At the G0W0@r2SCAN level, C16H20B2N2 [P-1] shows a calculated minimum direct gap minus fundamental gap from G0W0, excluding exciton binding of 0.19 eV.
According to G0W0@r2SCAN, KAcS2 [R-3m] has a calculated minimum direct gap minus fundamental gap from G0W0, excluding exciton binding of 0.13 eV.